Q: What does r2SCAN+U give for AgO15V6 (P-1)?
A: The zz component of the Ag electric-field-gradient tensor in its principal axis system is -3.29 ×10²¹ V/m² and the EFG asymmetry (Ag) is 0.59.

Task: estimate the r2SCAN+rVV10 result for C4H10ClNO2 (P21/c).
Answer: H–N nearest-neighbor distance 1.03 Å, C–H nearest-neighbor distance 1.09 Å, C–O nearest-neighbor distance 1.21 Å and H–Cl nearest-neighbor distance 2.14 Å

Q: What does r2SCAN+U give for CuFeRhO4 (P4122)?
A: The opposite-spin valence band edge below the VBM is 0.09 eV and the opposite-spin conduction band edge above the CBM is 1.01 eV.

Q: What does r2SCAN+rVV10 give for C12H19NO6 (P21)?
A: The mh* (∥ b) is 1.5 mₑ and the effective hole mass along the crystallographic c axis is 12 mₑ.